Calculated properties

[r2SCAN+rVV10] clean NiSi(010) (Pnma setting, b the shortest axis), surface Si atom (bonded to 4 Ni, and to Cl and Ti of the adsorbate; level with the adsorbate-free surface's top heavy atom; one of 2 alike) beside reacted TiCl4 (split into Cl3Ti (on Ni and Si) and Cl (on Si)), areal coverage of 0.89 per square nanometer (remark: the thin slab distorts; the surface is metastable, as it has a lower form; other products may be lower): shortest Si–Ni bond length = 2.29 Å, longest Si–Ni bond = 2.55 Å, length of the Si-Cl bond to the adsorbed species = 2.20 Å, length of the Si-Ti bond to the adsorbed species = 2.68 Å